DFT results

gaseous HOCO, name: hydroxyformyl radical
functional: PBE0-D3(BJ)//ωB97X-D3(BJ)
remark: this method's mean absolute error is over its lab check's limit
adiabatic electron affinity: 1.28 eV

gaseous Sn(OH)(dmap), name: (1-dimethylamino-2-propoxo)(hydroxo)tin
functional: ωB97M-V//ωB97X-D3(BJ)
remark: not checked against measurements; the ion is at best metastable; a dipole-bound anion wouldn't show in this basis
adiabatic electron affinity (the anion is rearranged): -0.02 eV

gaseous Cu(acac)(NCMe), name: (acetonitrile)(acetylacetonato)copper
functional: PBE0-D3(BJ)//ωB97X-D3(BJ)
remark: not checked against measurements; the ion is at best metastable; a dipole-bound anion wouldn't show in this basis
adiabatic electron affinity: 0.02 eV

gaseous Zr(NMe2)2(OH)2, name: bis(dimethylamido)dihydroxozirconium
functional: PBE0-D3(BJ)//ωB97X-D3(BJ)
remark: not checked against measurements; the ion is at best metastable
adiabatic electron affinity: -0.48 eV
anion vertical detachment energy: 0.61 eV